Simulation summary

## fluorinated α-Al2O3(0001), θ(F) = 10.2 nm⁻², top Al atom (originally bonded to 3 F and 3 O) carrying 2 Me2amd (the surface has 2 F fewer; Me2amd = N,N'-dimethylacetamidinate), rebuilt surface structure, A_cell = 1.37 nm²
r2SCAN+rVV10 results
remark: the surface has many rebuilt forms, and lower ones may exist
outward displacement of the Al atom: 0.14 Å